Simulation summary

Crystal, Symmetry, Method, Result
TaRuNiCu, Pmmm, AM05, density of states within about 0.2 eV of the Fermi energy 0.240 states/eV per atom
ZrSn2, Fddd, DFT-r2SCAN, electrical resistivity at 300 K 15.8 μΩ cm